Calculated properties

rhombohedral germanium telluride (11-20)/trigonal silica(01-11) stack by r²SCAN+rVV10 -> interface separation energy 0.127 J/m2, shortest interfacial contact distance 1.85 Å, interface dipole -0.303 eV
rhombohedral calcium carbonate (10-14)/rhombohedral aluminum fluoride (0001) stack by r²SCAN+rVV10 -> interface separation energy 1.28 J/m2, shortest interfacial contact distance 1.79 Å, interface dipole -2.28 eV
tantalum nitride (11-20) (P-6m2)/rhombohedral nickel titanate (0001) stack by r²SCAN+rVV10 (remark: this method failed a lab check: work of separation) -> interface separation energy 2.84 J/m2
orthorhombic potassium trisulfide (110)/titanium dioxide (100) (P42/mnm) stack by r²SCAN+rVV10 -> interface separation energy 0.455 J/m2, shortest interfacial contact distance 2.52 Å, interface dipole -1.86 eV
bcc chromium(100)/tetragonal ditantalum boride (211) stack, lattice match 2 by r²SCAN+rVV10 -> interface separation energy 3.54 J/m2, shortest interfacial contact distance 2.26 Å, work function of the film minus that of the substrate -0.763 eV
body-centered cubic lithium(110)/rhombohedral nickel(II) sulfide (02-21) stack by r²SCAN+rVV10 -> interface separation energy 2.52 J/m2, shortest interfacial contact distance 2.35 Å, work function of the film minus that of the substrate -2.01 eV
cubic cadmium telluride (110)/tetragonal bismuth oxybromide (001) stack by r²SCAN+rVV10 -> interface separation energy 0.181 J/m2, shortest interfacial contact distance 3.71 Å, interface dipole -0.104 eV
C2/m Nb6C5(11-1) on Fm-3m TiN(100) by r²SCAN+rVV10 -> interface separation energy 1.91 J/m2, shortest interfacial contact distance 2.18 Å, work function of the film minus that of the substrate 0.768 eV
R-3m SmSI(0001) on P-4m2 InGaAs2(100) [zincblende (110)], fit 2 by r²SCAN+rVV10 -> interface separation energy 0.213 J/m2, shortest interfacial contact distance 3.65 Å, interface dipole -0.318 eV
R-3m Bi(01-12) on Fm-3m NaI(110) by r²SCAN+rVV10 (remark: this method failed a lab check: work of separation) -> interface separation energy 0.277 J/m2
Fm-3m Cu(111) on R-3m MgB9N(0001) by r²SCAN+rVV10 (remark: this method failed a lab check: work of separation) -> interface separation energy 2.83 J/m2
rhombohedral cadmium cyanamide (01-12)/hexagonal gallium nitride (11-20) stack by r²SCAN+rVV10 -> interface separation energy 0.859 J/m2, shortest interfacial contact distance 1.98 Å, interface dipole -0.593 eV
tetragonal zinc phosphide (001)/cubic barium stannate (100) stack by r²SCAN+rVV10 -> interface separation energy 0.971 J/m2, shortest interfacial contact distance 2.05 Å, interface dipole -0.788 eV
monoclinic zinc diarsenide (100)/orthorhombic perovskite barium titanate (100) stack by r²SCAN+rVV10 -> interface separation energy 0.615 J/m2, shortest interfacial contact distance 2.01 Å, interface dipole 0.240 eV
Pna21 BeSiN2(100) on Pbcn AlTaO4(001), fit 3 by r²SCAN+rVV10 -> interface separation energy 2.74 J/m2, shortest interfacial contact distance 1.66 Å, interface dipole -0.266 eV
t-ZrO2(001)/orthorhombic Ba2ZnBi2(010) stack by r²SCAN+rVV10 -> interface separation energy 0.776 J/m2, shortest interfacial contact distance 2.70 Å, interface dipole 0.815 eV